r²SCAN gives an In atom (bonded to 6 O; 2.68 Å from the defect) at interstitial H (charge -1; as a hydroxyl; nearest metals Zn at 2.2 Å, Zn at 2.3 Å, Ga at 2.4 Å, In at 2.7 Å and In at 3.0 Å) in InGaZnO4 (amorphous) (remark: not checked against measurements; a learned potential made the glass; it may ionize in a larger cell; metals trap two of the electrons, and in HSE06 such forms are almost never as stable as charge +1; includes a lasting rearrangement of the glass; without the cell's charged background, about 0.2 eV higher per unit of positive charge; with the core hole its sign may differ) an In 1s binding energy shift in the initial-state approximation, relative to the In mean in the pristine film of 0.18 eV and an initial-state In 1s core-level binding energy shift relative to the same atom in the defect-free structure of -0.17 eV.

r²SCAN predicts that an In atom (bonded to 6 O; 3.56 Å from the defect) at an O vacancy holding one H (charge -1; as H on metal; the missing O was bonded to 3 In and 1 Zn; nearest metals Zn at 1.8 Å, In at 2.2 Å, In at 2.7 Å, In at 2.8 Å and In at 3.4 Å) in non-crystalline In–Ga–Zn oxide with [In]:[Ga]:[Zn] = 2:1:1 (remark: not checked against measurements; a learned potential made the glass; it may ionize in a larger cell; metals trap two of the electrons, and in HSE06 such forms are almost never as stable as charge +1; without the cell's charged background, about 0.2 eV higher per unit of positive charge; with the core hole its sign may differ) has an In 1s binding energy shift in the initial-state approximation, relative to the In mean in the pristine film of -0.48 eV and an initial-state In 1s core-level binding energy shift relative to the same atom in the defect-free structure of -0.04 eV.

r²SCAN predicts that an In atom (bonded to 6 O; 3.00 Å from the defect) at interstitial H (charge -1; as a hydroxyl; nearest metals In at 2.3 Å, Zn at 2.5 Å, In at 2.6 Å, Zn at 2.8 Å and In at 2.9 Å) in amorphous In-Ga-Zn oxide (In:Ga:Zn = 4:2:3) (remark: not checked against measurements; a learned potential made the glass; metals trap two of the electrons, and in HSE06 such forms are almost never as stable as charge +1; includes a lasting rearrangement of the glass; without the cell's charged background, about 0.2 eV higher per unit of positive charge; with the core hole its sign may differ) has an In 1s binding energy shift in the initial-state approximation, relative to the In mean in the pristine film of 0.03 eV and an initial-state In 1s core-level binding energy shift relative to the same atom in the defect-free structure of 0.26 eV.